First-principles data

Within DFT-r2SCAN, P in place of Si at the CSL interface of tetragonal MoSi2(110) with β-Si3N4(0001) (substituting for Si 3.4 Å from the interface plane, one solute atom per 0.53 nm², matched at 3:1 surface cells, rotated by 29.9°, Si3N4 strained by 3.1% and 2.8%) (remark: not checked against measurements; an idealized interface, with no sites tried inside the Si3N4) is found to have an energy change on moving the solute from a substitutional site in bulk MoSi2 to the segregation site of -0.77 eV. Within DFT-r2SCAN, sulfur substituted on an Si site at the coincidence interface of tetragonal MoSi2(110) with ruthenium(0001) (substituting on the most open Si site, one solute atom per 1.24 nm², matched at 7:19 surface cells, rotated by 4.2°, Ru strained by 1.6% and 1.3%) (remark: not checked against measurements; an idealized interface, with no sites tried inside the Ru) is found to have an energy change on moving the solute from a substitutional site in bulk MoSi2 to the segregation site of -0.56 eV.